Calculated properties

With HISS, we obtain for La3Hf2ScGa6 [Cmmm] (remark: doubtful: the cell and its end members may not have kept one structure) an energy of mixing ΔE_mix (reference states: LaScGa2 and LaHfGa2, both in space group P4/mmm) of -0.197 meV/atom. Calculations on NaHClBr [Cm] ((100) biaxial strain, ε = -0.75%) with HISS+SOC yield a computed direct band gap of 6.266 eV.